Calculated properties

| formula | space group | case | functional | result |
|---|---|---|---|---|
| tantalum molybdenum chromium nitride (Ta3Mo2CrN6) | P3m1, no. 156 | +0.5% biaxial strain in the (0001) plane | DFT (PBEsol) | lattice constant a 2.863 Å; lattice constant c 16.85 Å; density 12.09 g/cm³; mean distance to the nearest neighbour 2.154 Å; shortest distance from Ta to its first shell of neighbours 2.188 Å; longest distance from Ta to its first shell of neighbours 2.215 Å |
| indium aluminum antimonide (InAlSb2) | Pmn2_1, no. 31 | +0.75% biaxial strain in the (100) plane | DFT (PBEsol) | lattice constant a 4.451 Å; lattice constant b 7.790 Å; lattice constant c 7.406 Å; density 4.984 g/cm³; mean distance to the nearest neighbour 2.710 Å; shortest distance from In to its first shell of neighbours 2.799 Å |